{"formula": "trigonal Al5GaSbAs5", "sg": "P3m1, trigonal", "case": "-4.5% (0001) biaxial strain, out-of-plane dimension fixed", "xc": "HSE06", "lowest zone-center optical phonon frequency (negative if imaginary) [cm^-1]": 36.79}
{"formula": "Hf5BN4", "sg": "I4/m", "case": "at 6 GPa", "xc": "PET-MAD-S 1.6 (machine-learned potential)", "lowest zone-center optical phonon frequency (negative if imaginary) [cm^-1]": 129.0}
{"formula": "tetragonal SnPtPd2", "sg": "P4/mmm, tetragonal", "case": "-3% equibiaxial strain in (001)", "xc": "vdW-DF2", "lowest zone-center optical phonon frequency (negative if imaginary) [cm^-1]": 60.64}
{"formula": "Ba2Au", "sg": "P-3m1", "xc": "HSE06", "lowest zone-center optical phonon frequency (negative if imaginary) [cm^-1]": 57.00}
{"formula": "orthorhombic LiIr2Y2", "sg": "Immm, orthorhombic", "xc": "PET-OMat-S (machine-learned potential)", "lowest zone-center optical phonon frequency (negative if imaginary) [cm^-1]": 84.28}
{"formula": "orthorhombic W3Ti", "sg": "Immm, orthorhombic", "xc": "EAM (force field)", "lowest zone-center optical phonon frequency (negative if imaginary) [cm^-1]": 122.1}
{"formula": "RhGaS", "sg": "Pmn21", "case": "-2% uniaxial strain along [010]", "xc": "HSE06", "lowest zone-center optical phonon frequency (negative if imaginary) [cm^-1]": 87.59}
{"formula": "LaHf2NbO8", "sg": "I-4", "xc": "MACE-MPA-0 (machine-learned potential)", "lowest zone-center optical phonon frequency (negative if imaginary) [cm^-1]": 71.00}
{"formula": "hexagonal AuPdBa2P2", "sg": "P-6m2, hexagonal", "case": "under 4 GPa pressure", "xc": "HSE06", "lowest zone-center optical phonon frequency (negative if imaginary) [cm^-1]": 67.54}
{"formula": "orthorhombic ordered Sn0.125Ge0.125Si0.75", "sg": "Pmm2, orthorhombic", "xc": "LDA", "lowest zone-center optical phonon frequency (negative if imaginary) [cm^-1]": 68.07}
{"formula": "WC-type molybdenum mononitride", "sg": "P-6m2, hexagonal", "case": "+2.25% [1-100]/[11-20] shear strain", "xc": "HSE06", "lowest zone-center optical phonon frequency (negative if imaginary) [cm^-1]": 513.6}
{"formula": "orthorhombic ordered K0.75Rb0.25Cl", "sg": "Cmmm, orthorhombic", "xc": "r2SCAN", "lowest zone-center optical phonon frequency (negative if imaginary) [cm^-1]": 52.06, "orientationally averaged electronic relative permittivity ε_r,∞": 2.248, "directionally averaged long-wavelength refractive index": 1.499}